Cu/Si/Cu sandwich with fcc (111) leads and an Si coverage of 3 atoms/nm², stack order from bottom to top, close-packed directions parallel, twin-related electrodes | DFT (r2SCAN) (remark: an idealized interface) | average net charge of the interlayer's silicon atoms from Bader partitioning 0.08 e | shortest Si–Cu interatomic distance 2.52 Å
Rh/Si/Rh sandwich with fcc (111) leads and an Si coverage of 12.4 atoms/nm², stack order from bottom to top, close-packed directions parallel, twin-related electrodes | DFT (r2SCAN) (remark: an idealized interface; a lower structure may exist) | average net charge of the interlayer's silicon atoms from Bader partitioning 1.18 e | shortest Si–Rh interatomic distance 2.29 Å
bcc W(110)/W(110) interface with 12.3 × 10¹⁴ Si atoms/cm² between the two sides, sequence from the lowest layer up, close-packed atomic rows parallel to each other | DFT (r2SCAN) (remark: an idealized interface) | average net charge of the interlayer's silicon atoms from Bader partitioning -0.33 e | shortest Si–W interatomic distance 2.52 Å
Al3Sc(111)/Si/Al3Sc(111) contact (L1_2 leads, 8.1 Si atoms/nm²), stack order from bottom to top, close-packed directions parallel, twin-related electrodes | DFT (r2SCAN) (remark: an idealized interface) | average net charge of the interlayer's silicon atoms from Bader partitioning -1.54 e | shortest Si–Al interatomic distance 2.55 Å | shortest Si–Sc interatomic distance 2.78 Å